Computed values

PET-OMat-S (machine-learned potential) gives Nb2RuNi (P4/mmm) a lowest optical phonon at the zone centre (negative if imaginary) of 109.2 cm⁻¹. DFT (PBEsol) gives rhombohedral Pb2Sn2S3Se (R-3m, No. 166) (ε_[0001] = -3%, uniaxial) a lowest optical phonon at the zone centre (negative if imaginary) of 34.97 cm⁻¹. DFT (r2SCAN) predicts that palmierite-type Ba3Nb2O8 (-3% (10-10) biaxial strain, out-of-plane dimension fixed) has a lowest optical phonon at the zone centre (negative if imaginary) of -55.99 cm⁻¹, a mean electronic relative permittivity of 3.684 and a long-wavelength refractive index (mean over directions) of 1.919. HSE06+D3(BJ) gives monoclinic ZrSe2I2 (C2/m, No. 12) a lowest optical phonon at the zone centre (negative if imaginary) of 49.31 cm⁻¹. DFT (PBEsol) gives coesite (SiO2) (C2/c) a lowest optical phonon at the zone centre (negative if imaginary) of 75.86 cm⁻¹, a mean electronic relative permittivity of 2.682 and a long-wavelength refractive index (mean over directions) of 1.637. When it is measured, the refractive index is 1.595 (coesite, at 589 nm, mean index, natural mineral). When SiO2 (amorphous) is measured, the electronic permittivity is 2.25. DFT (r2SCAN) gives GeC2N4 (Pn-3m) a lowest optical phonon at the zone centre (negative if imaginary) of -151.8 cm⁻¹. DFT (PBEsol) predicts that CsNbI6 (R-3m) has a lowest optical phonon at the zone centre (negative if imaginary) of -26.01 cm⁻¹. DFT (r2SCAN) predicts that rhombohedral Be3ZnS2Se2 (R3m, No. 160) has a lowest optical phonon at the zone centre (negative if imaginary) of 61.96 cm⁻¹, a mean electronic relative permittivity of 5.447, a long-wavelength refractive index (mean over directions) of 2.334 and a birefringence (extraordinary less ordinary index) of 0.016.